HSE06 on r2SCAN geometries predicts that an O atom (bonded to 2 Ga and 1 Zn; 3.06 Å from the defect) at interstitial H (charge -1; as H on metal; nearest metals Zn at 1.6 Å, Zn at 1.7 Å, Zn at 2.9 Å, Zn at 3.1 Å and Ga at 3.2 Å) in amorphous Ga-Zn mixed oxide with a molar Ga-to-Zn ratio of 1:2 (remark: such values missed their lab check; a learned potential made the glass; usually not the lowest form at this charge) has a quadrupole coupling C_Q of ¹⁷O of 4.19 MHz.

r2SCAN with half a core hole predicts that an O atom (neighbours Zn at 1.93 Å (which has 4 O), Zn at 2.07 Å (3 O), In at 2.16 Å (6 O), In at 2.41 Å (6 O); 3.54 Å from the defect) at an O vacancy (charge 0; the missing O was bonded to 1 In and 2 Zn; nearest metals Zn at 1.7 Å, In at 1.8 Å, Zn at 2.4 Å, In at 3.5 Å and In at 3.5 Å) in amorphous In-Zn mixed oxide with a molar In-to-Zn ratio of 2:1 (broadened by 1 eV, energy scale aligned to the experimental peak of ZnO) (remark: such values missed their lab check; a learned potential made the glass; includes a lasting rearrangement of the glass) has an onset of the O K-edge absorption (where the cross-section reaches 0.25 Mb) of 531.30 eV, a centroid of the O K-edge absorption (over 528 to 548 eV) of 538.44 eV, a peak energy of the O K-edge absorption (1st of 2 peaks) of 533.5 eV and a peak energy of the O K-edge absorption (2nd of 2 peaks) of 543.8 eV.

rev-vdW-DF2//r2SCAN+rVV10 predicts that the reaction PH2C(CH3)3(g) → PHC(CH3)3* + H* (dissociative adsorption) at the two atoms of one dimer (bare As and bare As) on c(4×4)β reconstruction of clean AlAs(001) (dimer in the middle of its block, 1.28 nm² surface cell) (remark: r2SCAN+rVV10 missed its lab check on barriers) has an activation barrier (from the adsorbed state) of 1.77 eV, a transition-state energy (relative to the separated reactants) of 1.36 eV and an overall barrier (largest rise from any state to a later one) of 1.77 eV.

ωB97M-V//ωB97X-D3(BJ) gives the gas-phase dissociation SnCl3(NMe2)⁺ → SnCl3 + NMe2⁺ (rearranged) (remark: not checked against measurements) a dissociation energy at 0 K of -0.04 eV.

harmonic transition-state theory on r2SCAN+rVV10//rev-vdW-DF2 predicts that the reaction CH3CH2I* → C2H5* + I* on Mo(110) precovered with 5.3 I per nm² (1.12 nm² cell) (remark: the same calculation in rev-vdW-DF2 missed its lab check on clean surfaces' barriers; any barrier to entering the layer is left out) has a log10 of the reaction probability per collision from the gas (300 °C, if the layer doesn't block it) of -1.9.

r2SCAN with a full core hole gives an O atom (neighbours Zn at 2.00 Å (which has 4 O), In at 2.12 Å (5 O), In at 2.20 Å (4 O), Zn at 2.27 Å (5 O); 2.88 Å from the defect) at an O vacancy (charge 0; the missing O was bonded to 3 In and 1 Zn; nearest metals Zn at 1.9 Å, In at 1.9 Å, In at 2.1 Å, In at 2.3 Å and Ga at 3.3 Å) in amorphous In-Ga-Zn-O (In:Ga:Zn = 2:1:3) (broadened by 1 eV, energy scale aligned to the experimental peak of ZnO) (remark: not checked against measurements; a learned potential made the glass) a peak cross-section of the O K-edge absorption (1st of 5 peaks) of 0.53 Mb, a peak cross-section of the O K-edge absorption (2nd of 5 peaks) of 0.73 Mb, a peak cross-section of the O K-edge absorption (3rd of 5 peaks) of 0.88 Mb, a peak cross-section of the O K-edge absorption (4th of 5 peaks) of 0.81 Mb and a peak cross-section of the O K-edge absorption (5th of 5 peaks) of 0.33 Mb.

binary-encounter-Bethe (BEB) theory on G0W0 levels//ωB97X-D3(BJ) gives gaseous BF3(OH2) (name: aquatrifluoroboron) (remark: not checked against measurements) an electron energy at the peak of the ionization cross section of 112 eV.

HSE06 predicts that Ga at the Si position paired with antisite C on the Si sublattice in 4H-silicon carbide (lowest-energy configuration for each charge state) (remark: its two charges lie on unlike sites or axes; not checked against measurements) has a transition level above the valence band top at a hydrostatic volume change of -1.5% (0/-1) of 0.517 eV, a transition level above the valence band top at a hydrostatic volume change of +1.5% (0/-1) of 0.516 eV, a transition level above the valence band top at -2% biaxial strain in the (001) plane (0/-1) of 0.498 eV, a transition level above the valence band top at +2% biaxial strain in the (001) plane (0/-1) of 0.395 eV, a transition level above the valence band top at -1% strain under uniaxial stress along [100] in the most favourable orientation (0/-1) of 0.486 eV and a transition level above the valence band top at +1% strain under uniaxial stress along [100] in the most favourable orientation (0/-1) of 0.508 eV.

r2SCAN+rVV10 gives trigonal hafnium disulfide (No. 164) (1T, tensile strain along [0001] with all other stresses allowed to relax) a transverse strain (along [2-1-10], at 12.5% tensile strain) of -0.1 % and a transverse strain (along [2-1-10], at 15% tensile strain) of -0.1 %.

transition-state theory on RPBE//r2SCAN+rVV10 gives the etch step (*Ge)2(*GeH)GeBr + HBr(g) → (*Ge)2GeBr2 + *GeH2 (HBr breaking the Ge-Ge dimer bond) on (2×1) Ge(100) with one hydrogen atom chemisorbed on each atom of the surface dimers (in-plane cell area of 1.28 nm²) (remark: r2SCAN+rVV10 missed its lab check on barriers) a log10 of the rate of crossing the barrier in s⁻¹ (from the gas at 1 Torr, per free site, 25 °C) of -22.1, a log10 of the rate of crossing the barrier in s⁻¹ (from the gas at 1 Torr, per free site, 250 °C) of -11.3 and a log10 of the rate of crossing the barrier in s⁻¹ (from the gas at 1 Torr, per free site, 600 °C) of -5.4.

r2SCAN gives an O atom (bonded to 1 In, 2 Ga and 1 Zn; 3.21 Å from the defect) at interstitial H (charge -1; as a hydroxyl; nearest metals Ga at 2.4 Å, Zn at 2.4 Å, In at 2.7 Å, Ga at 3.0 Å and Ga at 3.0 Å) in amorphous In-Ga-Zn-O (In:Ga:Zn = 1:3:2) (remark: such values missed their lab check; a learned potential made the glass; metals trap two of the electrons, and in HSE06 such forms are almost never as stable as charge +1) a quadrupole coupling C_Q of ¹⁷O of 2.75 MHz and a field-gradient asymmetry η of 0.81.

RPBE on r2SCAN geometries predicts that substitutional Li on the Ru site in amorphous Ru₈₀P₂₀ (arithmetic mean over sites) (remark: the same calculation in r2SCAN missed its lab check; a learned potential made the glass; only 2 sites gave a value; sites were chosen for an easy hop of the host's atom) has an activation energy of the vacancy hop relative to Ru's own (barrier difference less binding) of -0.81 eV.

ωB97M-V/SMD//B3LYP-D4 with no outer waters gives aqueous [TaO(C6H8N3O2)(OH)2] (distorted octahedral, singlet, ligand bound by 1 amine N, 1 carboxyl O and 1 ring N, protonated at ring N; ligand, in any protonation state: L-histidinate) an intrinsic atomic orbital charge on Ta of 1.85 e, an intrinsic atomic orbital charge on the L-histidinate ligand of -0.22 e, an intrinsic atomic orbital charge on the oxo ligand of -0.80 e, a mean intrinsic atomic orbital charge per hydroxide ligand of -0.42 e and an intrinsic atomic orbital charge on the most positive H of 0.408 e.

TASK gives O interstitial near the amorphous ZrO₂/amorphous Al₂O₃ interface (within amorphous ZrO₂, 3.2 Å off interface 2, attached to 2 O in charge state q = +2, to 3 Zr in charge state q = -2) (remark: one site in one model; its depth differs with its charge; the same calculation in HSE06 missed its lab check) an effective correlation energy U (charge +1) of -0.63 eV.

r2SCAN predicts that C on O's site next to Si on Ga's site in β-Ga2O3 (C2/m) (charge 0, at a 3-fold site of O and a 4-fold site of Ga, C1 symmetry, local vibrational mode: the 4th highest of 4) (remark: its lab check passed, but had no case like this; may lie within the host's longitudinal optical band) has an isotope shift of the harmonic wavenumber (³⁰Si in place of ²⁸Si at the defect's Si) of -6.6 cm-1 and an isotope shift of the harmonic wavenumber (¹³C in place of ¹²C at the defect's C) of -0.6 cm-1.

PBEsol on HSE06 geometries gives an O vacancy with 2 N in place of 2 O beside it (charge 0; 2.6 Å into the amorphous InGaZnO4 from the interface; nearest its centre are Ga at 1.0 Å, N at 1.1 Å and N at 2.0 Å) in a stack of simulation model 2 of a non-crystalline SiO₂ layer over non-crystalline InGaZnO₄ (remark: atoms' shifts narrowly missed their lab check; one small model of the interface; includes a wider rearrangement of the stack; atoms move off their sites) an initial-state O 1s binding-energy shift caused by the defect (one atom 3.5 Å from the defect's centre, the higher in value of 2 sorts there) of 0.33 eV, an initial-state O 1s binding-energy shift caused by the defect (one atom 3.6 Å from the defect's centre) of -0.26 eV, an initial-state Ga 2p binding-energy shift caused by the defect (one atom 3.7 Å from the defect's centre) of -0.16 eV, an initial-state O 1s binding-energy shift caused by the defect (one atom 4.0 Å from the defect's centre) of -0.71 eV, an initial-state O 1s binding-energy shift caused by the defect (one atom 4.2 Å from the defect's centre) of 0.21 eV and an initial-state O 1s binding-energy shift caused by the defect (one atom 4.3 Å from the defect's centre) of -0.05 eV.

PBEsol on r2SCAN+rVV10 geometries predicts that a freestanding (001)-oriented Hf₀.₅Zr₀.₅O₂ thin film 6 cation layers thick, cut from the ferroelectric orthorhombic Pca2_1 phase (H₂O coverage of 4 per 26 Å² on each side, polar axis along [001], Hf and Zr on alternating planes, faces identified by the as-cut polarization) (remark: not checked against measurements; the film left that phase as it relaxed, and what it became depends on the search; some molecules are loosely bound and turn easily; sensitive to the arrangement of H) has a vacuum level at the polarization's positive face minus that at its negative face of -1.53 eV.

HSE06 predicts that Co at the Hf position in tetragonal hafnium silicate (No. 141) (charge -2, spin 3/2, about Cs symmetry, nucleus: O with 1 Si at 1.61 Å, 1 Co at 2.15 Å and 1 Hf at 2.16 Å, 2.15 Å from the atom with the most spin, mean of 2 alike) has an isotropic ¹⁷O hyperfine coupling a of -12.7 MHz, an axial ¹⁷O hyperfine coupling b (A∥ = a + 2b) of -1.83 MHz, a net spin on the atom (in its Voronoi cell) of 0.025 electrons, a net s spin on the atom (in its PAW sphere) of 0.004 electrons and a net p spin on the atom (in its PAW sphere) of 0.017 electrons.

r2SCAN ΔSCF on r2SCAN+rVV10 geometries predicts that a C atom (in C6H16NSi; bonded to 3 H and C; one of 4 alike) of reacted SiH3(NiPr2) (split into C6H16NSi (on Si) and H (on Si)) on clean Si(100)-p(2×2) with buckled dimers (adsorbed at an areal density of 0.85/nm²) (remark: not checked against measurements; other products may be lower) has a core-level C 1s binding-energy shift (relative to C bonded to 3 H and C in gaseous SiH3(NiPr2)) of 0.22 eV.

HSE06 gives Zn at the Ge position in argutite (germanium dioxide) (charge 0, spin 1, about Cs symmetry, nucleus: O with 3 Ge at 1.89 to 1.90 Å, 2.63 Å from the atom with the most spin, mean of 2 alike) a net p spin on the atom (in its PAW sphere) of 0.028 electrons.

HISS gives vacant O site in amorphous In–Sn–Zn oxide (In:Sn:Zn = 1:1:1) (remark: a learned potential made the glass; not checked against measurements; only 9 of 24 sites gave a value; in r2SCAN it would probably ionise first at most sites; a larger cell would probably lower r2SCAN's barrier at most sites) a standard deviation over sites of the lowest single-hop barrier (charge 0, the vacancy moves) of 0.78 eV.

r2SCAN molecular dynamics predicts that the recoil ejection of H2O from the surface of amorphous HfO2 with 6.7 OH per nm², then modified (added HCl: 0.8 per nm²) (1.19 nm² cell, 0 K, initial velocity along the outward normal given to the whole H₂O unit, which is anchored by 1 O-Hf bond and whose O sits 0.73 Å below the top atom) (remark: not checked against measurements; may be off, as the trajectory didn't conserve energy well; a learned potential made the glass) has an outward kinetic energy left to the H2O once it has escaped (estimated after a recoil of 1.911 eV) of 0.03 eV.

r2SCAN on r2SCAN+rVV10 geometries gives a surface N atom (bonded to H and Si, and to Zr of the adsorbate; accepting an H bond from N; level with the adsorbate-free surface's top heavy atom) beside the adsorbed product of the step N-H* + Zr(NMe2)4 → N-Zr(NMe2)3* + HNMe2 on α-cristobalite SiO2(101) with 4.9 NH2 per nm² (coverage 0.61 per nm²) (remark: one of several forms of this termination; the surface is metastable, as it has a lower form; the product may have lower forms) a Bader charge of N (ground state) of -1.82 e and a Bader charge of N (with the core hole, counting its charge) of -1.47 e.

binary-encounter-Bethe (BEB) theory on G0W0 levels//ωB97X-D3(BJ) gives gaseous IrMe3 (name: trimethyliridium) (remark: not checked against measurements) a peak total electron-impact ionization cross section of 18.7 Å² and an electron energy at the peak of the ionization cross section of 68 eV.

DD-r2SCAN gives Ni at the Y position in cubic yttrium oxide (No. 206) (Y site, CN = 6 (O), d_avg = 2.28 Å, M = 2 μB (q = -1), 1 μB (q = -2), metastable at q = -2) (remark: such values missed their lab check) a relaxation energy (charge -1, from the geometry of charge -2) of 2.09 eV.

LAK on r2SCAN geometries predicts that an O atom (neighbours Zn at 1.86 Å (which has 3 O), In at 2.12 Å (4 O), In at 2.15 Å (6 O); 2.6 Å from the defect) at an O vacancy with one H 2.6 Å away (charge -1; as H on metal; the missing O was bonded to 3 In; the metals nearest to the vacant site are In at 1.9 Å, In at 2.2 Å, In at 2.3 Å, In at 2.9 Å and Zn at 3.2 Å) in amorphous In-Ga-Zn oxide (In:Ga:Zn = 10:1:1) (remark: such values missed their lab check; a learned potential made the glass; it may ionize in a larger cell; metals trap two of the electrons, and in HSE06 such forms are almost never as stable as charge +1) has a quadrupole coupling C_Q of ¹⁷O of 5.10 MHz and a field-gradient asymmetry η of 0.27.

optB88-vdW//rev-vdW-DF2 gives SiH₃CH₃ on Si-terminated NbSi₂(101̄2) with 13.7 preadsorbed Si atoms per nm² (A = 1.53 nm²) (remark: the same calculation in rev-vdW-DF2 missed its lab check on clean surfaces; the layer has a lower arrangement that the search missed; it binds differently on the clean surface) a change in adsorption energy from the clean surface (positive if weaker) of 0.25 eV.

HSE06 on r2SCAN geometries predicts that α-Ga2O3 (R-3c) with W on 6.25% of the Ga sites (2.6×10²¹ cm⁻³) (periodic array of neutral dopants, at the undoped r2SCAN lattice, no spin-orbit coupling) (remark: not checked against measurements) has a share of the conduction band edge on W of 1.4 % and a spin splitting of the conduction band edge (minority minus majority) of 0.065 eV.

HSE06 predicts that Ni at an interstitial site in α-germanium selenide (remark: a lower state may be missing; this method missed its lab check on levels) has a classical barrier to nonradiative capture (hole capture at charge 0) of 0.13 eV.

TASK on r2SCAN+rVV10 geometries predicts that a short-circuited Mo(110)/Hf₀.₅Zr₀.₅O₂(001)/Mo(110) capacitor with a polar Pca2_1 film (8 cation planes thick, ordered alloy, bcc Mo strained to fit the film, abrupt single-domain model, polarization counted from cubic fluorite, with Ta in place of all the outermost cations and 1/2 O added for each outermost cation at its top interface, polarized toward the top interface) (remark: not checked against measurements) has an out-of-plane electric field in the film (negative if it opposes the polarization) of -1.2 MV/cm.

HSE06 on r2SCAN geometries gives an Zn atom dissolved interstitially in amorphous Nb₂O₅ (q = +2, cell-to-cell mean) (remark: not checked against measurements; a learned potential made the glass) a barrier to migrate 10 Å from its lowest site of 1.12 eV.

G0W0@ωB97X-D3(BJ)//ωB97X-D3(BJ) gives gaseous ZnF(acac) (name: (acetylacetonato)fluorozinc) (remark: not checked against measurements) a binding energy of occupied level 8 (counted from the highest, with levels of like energy grouped) of 14.1 eV, a binding energy of occupied level 9 (counted from the highest, with levels of like energy grouped) of 14.6 eV, a binding energy of occupied level 10 (counted from the highest, with levels of like energy grouped) of 14.8 eV, a binding energy of occupied level 11 (counted from the highest, with levels of like energy grouped) of 15.2 eV, a binding energy of occupied level 12 (counted from the highest, with levels of like energy grouped) of 15.5 eV and a binding energy of occupied level 13 (counted from the highest, with levels of like energy grouped) of 15.8 eV.